First-principles data

Q: What does DFT (PBE) give for NbMoN2 (space group P63/mmc)?
A: The volume is 10 Å³ per atom.

Q: What does SevenNet-0 (machine-learned potential) give for Nb6PbGe (space group P-6m2)?
A: The volume is 19 Å³ per atom.